DFT results

We ran DFT (PBEsol) on Cr8MgGa in P-1 and found that its longitudinal speed of sound in a polycrystal is 6.938 km/s, its transverse speed of sound in a polycrystal is 3.649 km/s and its elastic Debye temperature is 532.0 K.